DFT results

We ran DFT-r2SCAN on VMnFeGe (space group F-43m) and found that its cell volume per atom is 13 Å^3/atom.
We ran r2SCAN+U on iron phosphate (space group Cmcm) and found that its crystal density is 3.85 g/cm³ and its E_hull (compound itself excluded from the hull) is -22 meV atom⁻¹. Measurements on FePO4 (Cmcm) find a density of 3.86 g/cm³ (ε, average of three determinations, metastable high-pressure phase, crystal structure).
We ran DFT-r2SCAN on LiAgB₂S₅ (space group C222₁) and found that its crystal density is 2.67 g/cm³, its E_hull (compound itself excluded from the hull) is 12 meV atom⁻¹ and its cohesive energy of the solid is 4.09 eV per atom.
When RbUO3 (space group Pm-3m) is calculated with DFT-r2SCAN, the incompressibility is 145 GPa.
When Sr2FePtO6 (space group P4mm) is calculated with r2SCAN+U, the cell volume per atom is 12 Å^3/atom.
When Cs2Mg2I5Br (space group I4/mmm) is calculated with rev-vdW-DF2, the formation energy is -1.3 eV per atom.
When Tl₄CaO₃ (space group P3m1) is calculated with r2SCAN+rVV10, the cell volume per atom is 20 Å^3/atom.
When KBe2(BO3)F2 (space group R32) is calculated with r2SCAN+rVV10, the orientationally averaged coefficient of linear thermal expansion α_L at 300 K from fully quasiharmonic r²SCAN calculations is 29.4 ppm/°C and the r²SCAN fraction of the positive part of CTE(300 K) compensated by modes with γ_i < 0 is 1 %.